Calculations on the P-4m2 phase of GaAlAs2 in which carbon substitutes for 6.25% of the arsenic atoms (1.4×10²¹ dopants per cm³) (ordered alloy, periodically repeated neutral dopants, lattice constants fixed at the undoped r2SCAN values, no SOC) with LAK on r²SCAN geometries (remark: the same calculation in HSE06 missed its lab check) yield a calculated bandgap shift upon doping, measured between the host-like band edges of -0.079 eV.
With ωB97M-V//ωB97X-D3(BJ), we obtain for the gas-phase dissociative ionization e⁻ + Se(NH2)(OtBu) → Se(NH2)⁺ + OtBu + 2 e⁻ (remark: not checked against measurements; spin-contaminated) a thermochemical threshold at 0 K of 10.79 eV.
Calculations on P at an interstitial site (P_i) in luzonite-type Ga0.75Al0.25As (ordered alloy) with DD-RSH-CAM (remark: a lower state may be missing; this method missed its lab check) yield a maximum stable charge state, q_max of 1 e and a lower limit of the stable charge states of -1 e.
Calculations on the reaction C2H2* → 2 CH* on Al-terminated θ-CuAl2(001) precovered with 5.5 N per nm² (A = 1.46 nm²) with rev-vdW-DF2 (remark: this method missed its lab check on clean surfaces' barriers; the barrier may be too high, as the path starts above the reactants' lowest state; the surface itself rearranges; the layer rearranges into a higher form than its reference, and a lower one may exist; any barrier to entering the layer is left out) yield an apparent activation energy relative to the gas-phase reactant of -1.15 eV.
Calculations on a recoil event initiated on the silicon sublattice of silicon carbide (SiC) (space group P6_3mc) (4H stacking, struck atom on one of the non-equivalent sites with 4 C first neighbours, 0 K cell of 192 atoms, knock-on direction [1 -0.61 -0.39 0.7], tilted 33° from the vector to a bonded neighbour, Si atom 3.0 Å ahead along the recoil line and 0.7 Å off it, individual trajectory with 81 eV initial kinetic energy) with r²SCAN molecular dynamics yield a potential energy relative to the perfect crystal at 36.33 fs of 54.72 eV, a potential energy relative to the perfect crystal at 55.3 fs of 63.72 eV, a potential energy relative to the perfect crystal at 81.65 fs of 58.07 eV, a potential energy relative to the perfect crystal at 123.23 fs of 49.81 eV, a potential energy relative to the perfect crystal at 183.44 fs of 39.98 eV and a potential energy relative to the perfect crystal at 276.44 fs of 38.15 eV.
Calculations on the reaction Cu(hfac)(vtms)(g) + 5/2 H2(g) + 4 O2(g) → Cu(s) + vtms(g) + 5 CO2(g) + 6 HF(g) (hfac: hexafluoroacetylacetonate, vtms: vinyltrimethylsilane, SiC5H12) with ωB97M(2) with measured sublimation enthalpies (remark: the same calculation in ωB97M-V missed its lab check) yield an enthalpy of reaction at 298 K of -20.01 eV.
Calculations on rock salt-type AlN:Sr,Si (8.33% Sr, 8.33% Si, relative to all cations) (fully relaxed Al40Sr4Si4N48 supercell, one special quasi-random structure) with r²SCAN+rVV10 yield an effective coordination number around Al of 5.3, a mean Al bond length of 2.020 Å, an effective coordination number around Si of 4.6, a mean Si bond length of 1.836 Å, an effective coordination number around Sr of 6.2 and a mean Sr bond length of 2.386 Å.
Calculations on polar orthorhombic (Pca21) ZrO2 with Y on 12.5% of the cation sites and compensating vacancies on 3.12% of the O sites (biaxially strained (0%) (001) film, one Zr28Y4O62 special quasi-random supercell, monodomain state, direction 1 the long axis and direction 3 the polar axis, with P measured from fluorite) with r²SCAN+rVV10 (remark: not checked against measurements; a more distorted form of the stress-free polar phase is lower) yield a stress-form piezoelectric constant (e33) of -1.02 C/m2, a stress-form piezoelectric constant (e31) of -0.22 C/m2, a stress-form piezoelectric constant (e32) of -1.24 C/m2, a stress-form piezoelectric constant (e15) of 0.03 C/m2 and a stress-form piezoelectric constant (e24) of 0.78 C/m2.
With transition-state theory on HSE06-D3(BJ)//r²SCAN+rVV10, we obtain for the reaction Ge2H6(g) → GeH3* + GeH3* (dissociative adsorption; the two halves go to facing atoms of two dimer rows) at whichever two nearby dimer atoms give the lowest path (bare Si and bare Si) on clean Si(001)-2×1, strained by +1.5% in its plane (2.44 nm² cell) (remark: r2SCAN+rVV10 missed its lab check on barriers; a barrierless path may exist; a spin crossing wasn't calculated; the path was followed in a higher electronic state) a common logarithm of the rate constant in s⁻¹ for the adsorbed reactant to cross the barrier at 400 °C of 8.0 and a common logarithm of the rate constant in s⁻¹ for the adsorbed reactant to cross the barrier at 600 °C of 9.2.
With HSE06 on r²SCAN geometries, we obtain for a Zn atom (neighbours O at 1.93, 1.93 and 2.00 Å; nearest metal Ga at 2.83 Å; 2.03 Å from the defect) at an O vacancy (charge +1; the missing O was bonded to 1 Ga and 3 Zn; nearest metals Ga at 1.7 Å, Zn at 2.0 Å, Zn at 2.6 Å, Zn at 2.8 Å and Ga at 3.2 Å) in amorphous gallium zinc oxide with an atomic Ga:Zn ratio of 1:5 (remark: a learned potential made the glass; this form is never the stable one in HSE06) a s-like net spin within the atom's PAW radius of 0.026 electrons, a p spin population ρ_p inside the atom's PAW sphere of 0.039 electrons and a local d spin magnetization in the PAW sphere of 0.013 electrons.
With r²SCAN+rVV10, we obtain for BF3 on the wurtzite ZnO (10-10) surface, bare (coverage 0.75 × 10¹⁴ cm⁻², molecular state) a shortest F-Zn bond length between adsorbate and surface of 2.06 Å, a shortest B-O bond length between adsorbate and surface of 1.49 Å and a largest change in B–F bond distance upon adsorption of 0.161 Å.
Calculations on B on Si's site next to interstitial H in HfSiO4 (space group I41/amd) (charge +1, spin 1/2, about C1 symmetry) with HSE06 yield a total spin-up minus spin-down population of the B atoms of -0.01 electrons, a total spin-up minus spin-down population of the H atoms of 0.00 electrons, a total spin-up minus spin-down population of the Hf atoms of -0.01 electrons, a total spin-up minus spin-down population of the O atoms of 1.03 electrons and a total spin-up minus spin-down population of the Si atoms of 0.00 electrons.
Calculations on the reaction Al(C2H5)* + F* + Zn(C2H5)2(g) → Al(C2H5)2* + ZnF(C2H5)(g) at a top Al atom (originally bonded to 5 F) on α-AlF3 (11-20) surface (cell area 1.39 nm²) with rev-vdW-DF2//r²SCAN+rVV10 (remark: not checked against measurements; a state may be metastable) yield a ΔE_uptake of the ligand of 2.01 eV.
Calculations on Ce-alloyed BaZrO3 perovskite with 1 Ce on the Zr sublattice per 8 formula units (SG R-3, σ_ij = 0) with DD-PBE0 on r²SCAN+rVV10 geometries (remark: not checked against measurements) yield a calculated E_g of 4.7 eV.
With HSE06, we obtain for In on Ga's site next to interstitial O in beta-Ga2O3 (space group C2/m) (in its lowest form at each charge) (remark: the pair may not be bound; the supercell may bias an open shell's anisotropy; not checked against measurements) a formation energy shift per percent of tensile biaxial (001) strain, q = +1, at E_F = E_V of -251 meV/% and a rate of change of formation energy with axial tensile strain, stress applied along [100] only, charge +1, electron chemical potential at the valence band maximum of -38 meV/%.
Calculations on one Si atom on suspended h-BN monolayer with 6 O atoms substituted at the rim of a four-atom vacancy made of one N and its three neighbours with RPBE-D3(0) on r²SCAN+rVV10 geometries (remark: barely checked against measurements) yield an adsorption energy at the most favorable site (isolated-atom reference, positive if exothermic) of 0.58 eV and an energy relative to an adatom on the pristine sheet, at its deepest site of 0.07 eV.
With r2SCAN, we obtain for N on Ge's site next to Si on Ge's site in diamond-cubic Ge (space group Fd-3m) (at the measured lattice, charge +1, atom: Ge with 1 N at 2.18 Å and 3 Ge at 2.50 to 2.52 Å, 2.2 Å from the defect) a Ge Bader charge q (ground state) of 0.34 e.
With HSE06 ΔSCF on r²SCAN+rVV10 geometries, we obtain for a surface O atom (bonded to 2 Hf, and to Ta of the adsorbate; 0.6 Å below the adsorbate-free surface's top heavy atom) beside the adsorbed product of the step O-Ta(NMe2)4* + H2O → O-Ta(NMe2)3(OH)* + HNMe2 (earlier: Ta(NMe2)5 binds at O-H and loses NMe2 as HNMe2) on hydroxylated (-111) face of monoclinic-phase HfO2 bearing 2.3 terminal and 2.3 bridging OH groups per square nanometer (surface coverage 0.76 nm⁻²) (remark: its lab check passed, but had no case like this; the product may have lower forms) an E_B(O 1s) (adsorbate-free surface E_vac = 0, calibrated to one experimental line) of 535.15 eV and a binding energy offset of the oxygen 1s photoemission peak from the substrate's own peak of -0.05 eV.
Calculations on the gas-phase dissociation Mn(SiH3)(CO)5⁺ → Mn(CO)5 + SiH3⁺ with ωB97M-V//ωB97X-D3(BJ) (remark: not checked against measurements; the double hybrid and the other functionals disagree) yield a ΔE of dissociation at 0 K of 2.32 eV.
Calculations on a Zn atom (bonded to 5 O; 3.95 Å from the defect) at interstitial H (charge -1; as a hydroxyl; nearest metals Zn at 2.5 Å, Zn at 2.7 Å, In at 2.8 Å, In at 2.8 Å and In at 3.0 Å) in amorphous In-Zn oxide (In:Zn = 1:1) with HSE06 on r²SCAN geometries (remark: such values missed their lab check; a learned potential made the glass; it may ionize in a larger cell; metals trap two of the electrons, and in HSE06 such forms are almost never as stable as charge +1) yield a C_Q (e²qQ/h) of ⁶⁷Zn of -20.5 MHz.
With LDA on r²SCAN+rVV10 geometries, we obtain for a freestanding (101)-oriented Hf0.5Zr0.5O2 thin film 8 cation layers thick, cut from the ferroelectric orthorhombic Pca2_1 phase (polar along c, Hf and Zr ordered in alternate layers, after adsorption of 3 HCl on each face of the 37 Å² cell) (remark: not checked against measurements; includes the effect of the field from its faces' net charge; the bare film is only metastable; it may have no barrier to the lower form; only metastable) an average adsorption energy E_ads per HCl molecule, referenced to the clean slab (negative if favourable) of -1.743 eV.
Calculations on the reaction Si-H + HCl → Si-Cl + H2 of one molecule with one Si-H bond in a-Si:H (10% H, H12Si108 cell) (at one typical 1.49 Å bond, attacked Si bonded to 2 H and 2 Si, leaving H bonded to 1 Si) with PBE0-D3(BJ) on r²SCAN+rVV10 geometries (remark: not checked against measurements; a learned potential made the glass; some cells of the glass have a lower form) yield an energy of the pre-reaction complex relative to the gas-phase molecule and the bare glass of 1.31 eV.
With PBEsol on r²SCAN geometries, we obtain for hafnium in place of an titanium atom in amorphous Ti35Al15N50 (arithmetic mean over sites) (remark: not checked against measurements; a learned potential made the glass; some hops don't start from their lowest state; only 2 sites gave a value; sites were chosen for an easy hop of the host's atom) a binding energy with an adjacent titanium vacancy, positive when binding is favorable of 0.26 eV and a relative activation energy for vacancy hopping vs Ti (barrier difference less binding) of -0.45 eV.
Calculations on the band of the rock of CH3 bonded to N (the 2nd highest in wavenumber of 3 such; 2 modes per cell) at the reacting site after the step SiMe3(NMe2) → SiMe3* + NMe2* on clean β-Si3N4(0001) slab (simulation cell of 1.5 nm²) with r²SCAN+rVV10 (remark: such values missed their lab check in r2SCAN+rVV10; the product may have lower forms) yield a lower end of the band's harmonic frequency range of 1119 cm⁻¹ and a harmonic frequency ω of the band's highest-frequency mode of 1152 cm⁻¹.
Calculations on a C atom (bonded to 3 H and O) of intact adsorbed Hf(MeCp)2Me(OMe) on bare Mo(110) (coverage 0.65 per nm²) with PBEsol ΔSCF on r²SCAN+rVV10 geometries (remark: its lab check passed, but had no case like this; partly dissociated, with a bond stretched by over 18%; at best metastable, as a reacted form is lower) yield a C 1s BE (vs. E_F, one-point calibration to experiment) of 286.34 eV.
With r2SCAN, we obtain for Ru substituting for Si at the Σ9 (221)[1-10] symmetric tilt grain boundary of fluorite CoSi2 (areal solute density 0.79 atoms/nm²) (remark: not checked against measurements) a segregation energy from the same sort of site in bulk CoSi2 (negative if bound) at the most stable site of -1.21 eV.
Calculations on CH3CH2I* → CH3CHI* + H* on Ru(0001) precovered with 2.9 tmm nm⁻² (1.02 nm² cell, tmm: trimethylenemethane) with rev-vdW-DF2 (remark: not checked against measurements) yield a reaction energy E_rxn, non-interacting separate adsorbates of 0.33 eV.
Calculations on the aqueous cleavage of the Si-O bond of Si(OSiH3)2(OH)-OSiH3 (a cluster model of SiO2) by H3PO4 with H3O⁺ (3 further explicit waters, etchant at 1 mol/L, its parts already together, associative path) with LC-ωPBE-D3(BJ)/SMD//B3LYP-D4 (remark: this method missed its lab check) yield a relative Gibbs energy of the pre-reactive complex (25 °C, separated reactants as zero) of 31.5 kJ/mol, a first transition-state free energy referenced to the reactants at infinite separation (silicon–oxygen bond formation, 25 °C) of 60.9 kJ/mol, a ΔG(INT1, adduct) at 25 °C relative to separated reactants of 52.2 kJ/mol, a relative Gibbs energy of TS2 (hydrogen transfer, 25 °C, separated reactants as zero) of 74.0 kJ/mol, a G_rel of intermediate 2 (adduct, 25 °C, reference: reactants at infinite separation) of 70.8 kJ/mol and an Int3 adduct free energy vs. free reactants (25 °C) of 66.0 kJ/mol.
Calculations on a Cl atom (bonded to Mo, and to Ti of the surface) of intact adsorbed MoO2Cl2 on hydroxylated anatase TiO2(001) slab with 4.7 terminally bound OH per nm² of surface (surface coverage 0.78 nm⁻²) with PBEsol ΔSCF on r²SCAN+rVV10 geometries (remark: not checked against measurements; the real surface's full reconstruction is left out) yield an E_B(Cl 2p3/2) − E_B(Cl 2p3/2, Cl bonded to Mo in MoO2Cl2 gas) of -1.97 eV.
With r2SCAN, we obtain for C on O's site with added H near the interface of amorphous Al2O3 on amorphous InGaZnO4 (1.2 Å into the amorphous InGaZnO4 from interface 1) (remark: one site in one model; one charge is only metastable; the passivant doesn't stay bonded at the defect; includes a wider rearrangement of the stack; its depth differs with its charge; the same calculation in HSE06 missed its lab check) a (+5/+4) charge transition level above the a-InGaZnO4 VBM of 3.68 eV and a (+1/0) charge transition level above the a-InGaZnO4 VBM of 2.87 eV.
With r2SCAN, we obtain for a Ga atom (bonded to 4 O; 3.76 Å from the defect) at an O vacancy holding two H (charge 0; as two H on metals; the missing O was bonded to 4 Zn; nearest metals Zn at 1.6 Å, Zn at 1.8 Å, Zn at 2.3 Å, Zn at 2.6 Å and Zn at 3.4 Å) in amorphous gallium zinc oxide with an atomic Ga:Zn ratio of 1:2 (remark: such values missed their lab check; a learned potential made the glass) a ⁷¹Ga quadrupolar coupling constant C_Q of 16.0 MHz and an electric-field-gradient (EFG) asymmetry η of 0.45.
Calculations on an O atom (bonded to 3 In and 1 Ga; 3.59 Å from the defect) at interstitial H (charge -1; as a hydroxyl; nearest metals In at 2.7 Å, In at 2.8 Å, In at 2.8 Å, In at 3.0 Å and In at 3.0 Å) in amorphous In-Ga-Zn oxide (In:Ga:Zn = 10:1:1) with r2SCAN (remark: not checked against measurements; a learned potential made the glass; metals trap two of the electrons, and in HSE06 such forms are almost never as stable as charge +1; includes a lasting rearrangement of the glass; without the cell's charged background, about 0.2 eV higher per unit of positive charge; with the core hole its sign may differ) yield an initial-state contribution to the O 1s binding energy shift from the average over O atoms in the defect-free film of 0.39 eV and an O 1s binding energy shift in the initial-state approximation, relative to the same atom without the defect of -0.10 eV.